{"compound": "orthorhombic BaMgS2", "space_group": "Pmmn", "method": "hybrid DFT (HSE06)", "theoretical smallest direct band-gap energy Eg,dir [eV]": 3.23, "theoretical band-gap energy (incl. SOC) [eV]": 3.23}
{"compound": "monoclinic ScTiFeSi2", "space_group": "C2/m", "method": "DFT (r2SCAN)", "worst-axis ρ0λ [×10⁻¹⁶ Ω m²]": 33.9}